First-principles data

compound & symmetry & system & method & remark & result \\
\hline
Mo$_2$Se$_8$TiW & Pmm2 & neutral vacant molybdenum site (site 2 of 2), 24-atom cell, from the pure elements & HSE06 & doubtful: it includes the strain energy of another functional's geometry & formation enthalpy 5.4 eV \\
(1 0 0) YFe$_{2}$BSi surface & #107 & 3.7 Å thick film & GGA-PBEsol & - & surface energy σ 2.3 J m-2 \\
BeH$_{2}$O$_{2}$ & #19 & substitutional P impurity at the O site (PO) (site 2 of 2), 1/16 substitution & GGA-PBEsol & - & energy of substitution 6.9 eV \\
(1 1 0) VN surface & #109 & 5.6 Å thick film & LDA & doubtful: it includes the strain energy of another functional's geometry & surface energy σ 3.8 J m-2 \\